Simulation summary

amorphous InGaZnO4 of low density (5.53 g/cm³), Ga atom (bonded to 4 O; 3.37 Å from the defect) at an O vacancy (charge 0; the missing O was bonded to 1 In, 2 Ga and 1 Zn; nearest metals Ga at 1.7 Å, Zn at 1.8 Å, In at 2.4 Å, Ga at 2.5 Å and Ga at 3.4 Å) | LAK on r2SCAN geometries (remark: such values missed their lab check; a learned potential made the glass; the sign means little, as η is near 1) | quadrupole interaction constant C_Q of the ⁷¹Ga nucleus: -9.4 MHz
non-crystalline Al2O3 with 7.2 surface OH groups per square nanometer, reaction W(CO)6 → W(CO)5* + CO at a full inhibitor layer of aniline (bound by aniline + OH* → C6H6N* + H2O; 4.5 per nm²), A = 1.11 nm², P = 10 Pa | transition-state theory on ωB97M-V//r2SCAN+rVV10 (remark: not checked against measurements; from a constrained structure, not a true saddle; one patch of a glass that a learned potential made; the slab has a lower form; with estimated vibrations) | base-10 logarithm of the unimolecular rate constant from the adsorbed state in s⁻¹ at 250 °C: -56.6
amorphous phase of In-Ga-Zn-O with 2:2:1 cation stoichiometry, Ga atom (bonded to 5 O; 3.04 Å from the defect) at interstitial H (charge +1; as a hydroxyl; nearest metals Zn at 2.3 Å, Zn at 2.5 Å, In at 2.7 Å, Ga at 2.9 Å and Ga at 3.0 Å) | r2SCAN (remark: such values missed their lab check; a learned potential made the glass; includes a lasting rearrangement of the glass) | quadrupole interaction constant C_Q of the ⁷¹Ga nucleus: -10.3 MHz | quadrupolar asymmetry: 0.46
tetragonal Hf0.5Zr0.5O2:Ge (P42/nmc, Ge at 9.38% of cations), no applied stress, one SQS realization with cell contents Zr15Hf14Ge3O64 | r2SCAN+rVV10 (remark: not checked against measurements) | minimum pseudocubic lattice parameter: 5.044 Å | bpc (apc ≤ bpc ≤ cpc): 5.047 Å | longest edge of the pseudocubic cell: 5.220 Å
clean Mo(110) surface, reaction Mo(CO)6 → Mo(CO)5* + CO* at a full inhibitor layer of methanethiol (bound by MeSH → CH3S* + ½ H2; 7.8 per nm²), lateral cell area: 1.54 nm² | optB88-vdW//r2SCAN+rVV10 (remark: not checked against measurements) | reaction energy with the products still adsorbed, referenced to the separated reactants: 0.34 eV
hydroxylated (-111) surface of monoclinic ZrO2, with 4.5 bridging OH groups per nm², reaction O-H* + butanal → O-(butanal·H)*, lateral cell area: 1.33 nm² | rev-vdW-DF2//r2SCAN+rVV10 (remark: r2SCAN+rVV10 missed its lab check on barriers) | transition-state energy referenced to the reactants at infinite separation: -0.42 eV
sodium- and aluminum-codoped wurtzite ZnO, with 16.7% and 16.7% of cation sites occupied, respectively, no applied stress, one SQS realization with cell contents Zn32Na8Al8O48 | HSE06 (remark: not checked against measurements) | basal-plane static dielectric constant at fixed strain: 8.10 | static dielectric constant parallel to c at constant strain, ε∥^S: 8.99
surface step CHCHCHCHCCHC* + O* → CCHCHCHCCHC* + OH* on the (10-11) face of ruthenium | rev-vdW-DF2 | C-H separation at the saddle point for the dissociating bond: 1.36 Å | H-O bond length in the transition state (forming bond): 1.23 Å | imaginary frequency of the transition state (magnitude, rigid slab): 1436 cm-1 | Bader charge on the adsorbate in the transition state (net): -1.93 e | change in forward activation energy on including zero-point energy: -0.13 eV
Nb3S4 (P63/m), r2SCAN structure | LAK | specific Sharvin conductance, (0001) plane: 0.301 ×10¹⁵ S/m² | specific Sharvin conductance, (10-10) plane: 0.0900 ×10¹⁵ S/m² | specific Sharvin conductance, (11-20) plane: 0.0903 ×10¹⁵ S/m² | specific Sharvin conductance, (10-11) plane: 0.279 ×10¹⁵ S/m²
β-Ga2O3 (C2/m) with Cl on 5.56% of the O sites (3.2×10²¹ cm⁻³), periodic array of neutral dopants, site beside 3 Ga (1 of them tetrahedral), at the undoped r2SCAN lattice, no spin-orbit coupling | TASK on r2SCAN geometries (remark: the same calculation in HSE06 missed its lab check) | Fermi level position above the VBM: 5.647 eV | shift of the absorption edge to higher energy: 1.594 eV | optical effective mass of electrons m*_opt: 0.647 m_e | unscreened plasma energy ħω_p: 2.60 eV
amorphous phase of In-Ga-Zn-O with 4:1:1 cation stoichiometry, O atom (neighbours Zn at 2.05 Å (which has 4 O), In at 2.07 Å (6 O), In at 2.12 Å (6 O)), no defects, quench #4, broadening = 1 eV, energy calibrated to expt. ZnO peak | LAK with a full core hole on r2SCAN geometries (remark: not checked against measurements; a learned potential made the glass) | O K-edge absorption intensity at the top of peak 1 of 3 (as a cross section): 1.42 Mb | X-ray absorption cross-section σ at the 2nd of 3 O K-edge peaks: 0.52 Mb | O K-edge NEXAFS cross section at the 3rd of 3 maxima: 0.48 Mb
the reaction CCN* → CN* + C* on Ir(111) | harmonic transition-state theory on RPBE//rev-vdW-DF2 | log10(k1/s⁻¹), forward step, T = 200 °C: -0.8 | log10(k1/s⁻¹), forward step, T = 300 °C: 1.6 | log10(k1/s⁻¹), forward step, T = 400 °C: 3.2 | log10 of the reverse rate coefficient in s⁻¹ per surface site at 300 °C, for unit coverages of the reacting species: 5.5
SiHCl2 adsorbed on Ni/Si-terminated NiSi(111) precovered with 1.9 (Cp) per nm², 1.54 nm² cell | optB88-vdW//rev-vdW-DF2 (remark: the same calculation in rev-vdW-DF2 missed its lab check on clean surfaces) | ΔE_form with HCl, SiH4 and H2 gases as the energy reference: -2.94 eV
reaction 1/4 [CuCl]4(g) + 1/2 H2(g) → Cu(s) + HCl(g) | ωB97M-V with measured sublimation enthalpies (remark: this method missed its lab check) | heat of reaction at 298 K (ΔH): 0.03 eV
isolated neutral He–Ca atom pair, lowest state found, E(AB) − E(A) − E(B) | scalar-relativistic MP2 (remark: not checked against measurements) | potential energy of interaction with the atoms 3.25 Å apart: 0.100 eV | potential energy of interaction with the atoms 3.5 Å apart: 0.060 eV | potential energy of interaction with the atoms 3.75 Å apart: 0.034 eV
gas-phase DEA channel Zr(SH)4 + e⁻ → Zr(SH)3⁻ (rearranged) + SH | ωB97M-V//ωB97X-D3(BJ) (remark: not checked against measurements) | thermodynamic energy threshold E_thr at 0 K: 0.47 eV